| Crystal | Space group | System | Functional | ΔE_f [eV per atom] | experiment |
|---|---|---|---|---|---|
| Rb₂MnCl₆ | Fm3̄m | - | r²SCAN+U+rVV10 | -1.7 | - |
| LaPdTl | P6̄2m | - | r2SCAN | -0.8 | - |
| Tl2PoO3 | Pnma | - | r²SCAN+rVV10 | -0.9 | - |
| TlPbOF | Pmn2₁ | - | r²SCAN+rVV10 | -1.6 | - |
| Ac₂BeO₄ | Pnma | - | r2SCAN | -3.4 | - |
| Li₂AlSi | F4̄3m | - | r2SCAN | 0.0 | - |
| HoAgHgZn | F-43m | - | r2SCAN | -0.3 | - |
| Nb₂Zn | I4/mmm | no spin | r2SCAN | 0.0 | - |
| Lu₃Ni₄Ir₂B₃ | C2 | - | r2SCAN | -0.7 | - |
| ThWN₃ | Pm3̄m | - | r²SCAN+rVV10 | -1.3 | - |
| SnBrCl | P3m1 | - | r2SCAN | -0.9 | - |
| GaPCl₈ | P4̄m2 | - | r²SCAN+D4 | -1.1 | - |
| BaTlGeH | P3m1 | - | PBEsol | -0.4 | - |
| MgPdIn | F4̄3m | - | r2SCAN | -0.5 | - |
| Hf3TaC4 | R-3m | - | r2SCAN | -1.0 | - |
| Bi₂PtTe₂Se₃ | P3̄m1 | - | r²SCAN+D4 | -0.4 | - |
| YScSn | Pnma | - | r2SCAN | -0.8 | - |
| YTiGe | P4/nmm | - | PBEsol | -0.8 | - |
| NiHgIn4 | Cmmm | no spin | r2SCAN | -0.1 | - |
| AgHfF₅ | I4̄ | - | PBEsol | -2.9 | - |
| SnF₂ | P3̄m1 | - | r2SCAN | -2.2 | SnF2 (C2/c): formation enthalpy -648.5 kJ/mol (298.15 K) |
| Re₂Pt₄Si | P4/mmm | - | r2SCAN | -0.2 | - |
| Sm₃Ga₅SiO₁₄ | P3 | - | r2SCAN | -2.8 | - |
| LaZnSn | P6̄m2 | - | r2SCAN | -0.7 | - |